Compound  Symmetry  Case  Theory  Remark  net spin magnetisation per cell [Bohr magnetons]  Maximum spin magnetic moment on a single atom [Bohr magnetons]
ScIn2GaO6  R3  neutral In vacancy (site 2 of 2), 40-atom cell  PBE  -  2.998  0.377
Li7TaO6  R3  Ni substituting for Li (site 3 of 3), 14.3% Ni  RPBE+U  -  1  1.150
K2CuAs  Cmcm  neutral As vacancy (V_As), 32-atom cell  PW91  doubtful: the moment doesn't fit the electron count, so bands are partly filled on this k-mesh  0.816  0.081
O3-sodium cobalt oxide  R-3m  neutral Co vacancy (V_Co), 28-atom cell  PBE  -  2.997  0.355